learned potential, on a structure that it relaxed and DFT didn't gives the LaCoBN (001) surface (P4/nmm, No. 129) a hydrogen adatom adsorption energy E_ad predicted by an ML potential on its own relaxed structure of 0.41 eV, an adsorption energy E_ads of CH3 (structure optimized and energy computed with a machine-learning interatomic potential) of 1.21 eV and an adsorption energy difference E_ads(H) − E_ads(CH3) from MLIP relaxations of -0.80 eV.

PET-MAD, on a structure that it relaxed and DFT didn't gives the LaAgPb (11-21) surface (P-62m, No. 189) a hydrogen adatom adsorption energy E_ad predicted by an ML potential on its own relaxed structure of -0.74 eV, an adsorption energy E_ads of OH (structure optimized and energy computed with a machine-learning interatomic potential) of -2.31 eV and an adsorption energy difference E_ads(H) − E_ads(OH) from MLIP relaxations of 1.57 eV.

learned potential, on a structure that it relaxed and DFT didn't predicts that the C14 Laves phase Mg2Cu3Si (10-10) surface has a hydrogen adatom adsorption energy E_ad predicted by an ML potential on its own relaxed structure of -0.45 eV, an adsorption energy E_ads of CH3 (structure optimized and energy computed with a machine-learning interatomic potential) of 0.40 eV and an adsorption energy difference E_ads(H) − E_ads(CH3) from MLIP relaxations of -0.85 eV.

learned potential, on a structure that it relaxed and DFT didn't gives the Gd4RuP3 (100) surface (Pm-3m, No. 221) a hydrogen adatom adsorption energy E_ad predicted by an ML potential on its own relaxed structure of -1.21 eV, an adsorption energy E_ads of CH3 (structure optimized and energy computed with a machine-learning interatomic potential) of -0.10 eV and an adsorption energy difference E_ads(H) − E_ads(CH3) from MLIP relaxations of -1.11 eV.

PET-MAD, on a structure that it relaxed and DFT didn't gives the PdPtAs (11-21) surface (P-62m, No. 189) a hydrogen adatom adsorption energy E_ad predicted by an ML potential on its own relaxed structure of -0.42 eV, a sulfur adatom adsorption energy E_ad predicted by an ML potential on its own relaxed structure of -0.93 eV and an E_ads(H) − E_ads(S) (MLIP relaxation and energies) of 0.51 eV.

learned potential, on a structure that it relaxed and DFT didn't predicts that the Ru3P2 (0001) surface (P-3m1, No. 164) has a hydrogen adatom adsorption energy E_ad predicted by an ML potential on its own relaxed structure of -0.25 eV, an adsorption energy E_ads of CH3 (structure optimized and energy computed with a machine-learning interatomic potential) of 0.22 eV and an adsorption energy difference E_ads(H) − E_ads(CH3) from MLIP relaxations of -0.48 eV.

PET-MAD, on a structure that it relaxed and DFT didn't predicts that the Re2RuOs2 (0001) surface (P63/mmc, No. 194) has a hydrogen adatom adsorption energy E_ad predicted by an ML potential on its own relaxed structure of -0.45 eV, a nitrogen adatom adsorption energy E_ad predicted by an ML potential on its own relaxed structure of -0.82 eV and an E_ads(H) − E_ads(N) (MLIP relaxation and energies) of 0.37 eV.

learned potential, on a structure that it relaxed and DFT didn't predicts that the NiPdBi2 (20-21) surface (P-3m1, No. 164) has a hydrogen adatom adsorption energy E_ad predicted by an ML potential on its own relaxed structure of -0.29 eV, an oxygen adatom adsorption energy E_ad predicted by an ML potential on its own relaxed structure of 1.57 eV and an E_ads(H) − E_ads(O) (MLIP relaxation and energies) of -1.87 eV.

learned potential, on a structure that it relaxed and DFT didn't predicts that the LaCoNi4 (110) surface (Cmmm, No. 65) has a hydrogen adatom adsorption energy E_ad predicted by an ML potential on its own relaxed structure of -0.86 eV, a nitrogen adatom adsorption energy E_ad predicted by an ML potential on its own relaxed structure of -1.03 eV and an E_ads(H) − E_ads(N) (MLIP relaxation and energies) of 0.17 eV.

learned potential, on a structure that it relaxed and DFT didn't gives the Nb5Te2S2 (10-1) surface (C2/m, No. 12) a hydrogen adatom adsorption energy E_ad predicted by an ML potential on its own relaxed structure of 0.12 eV, a sulfur adatom adsorption energy E_ad predicted by an ML potential on its own relaxed structure of -0.47 eV and an E_ads(H) − E_ads(S) (MLIP relaxation and energies) of 0.59 eV.

learned potential, on a structure that it relaxed and DFT didn't predicts that the NdNiSb (001) surface (P4/nmm, No. 129) has a hydrogen adatom adsorption energy E_ad predicted by an ML potential on its own relaxed structure of 0.27 eV, an adsorption energy E_ads of CH3 (structure optimized and energy computed with a machine-learning interatomic potential) of 0.94 eV and an adsorption energy difference E_ads(H) − E_ads(CH3) from MLIP relaxations of -0.67 eV.

learned potential, on a structure that it relaxed and DFT didn't gives the (100) surface of GdP (Fm-3m) a hydrogen adatom adsorption energy E_ad predicted by an ML potential on its own relaxed structure of 0.35 eV, an adsorption energy E_ads of CH3 (structure optimized and energy computed with a machine-learning interatomic potential) of 1.15 eV and an adsorption energy difference E_ads(H) − E_ads(CH3) from MLIP relaxations of -0.80 eV.